* Ir3Rh3V2 [Pm]: r2SCAN resistivity times mean free path along worst axis 12.9 ×10⁻¹⁶ Ω m²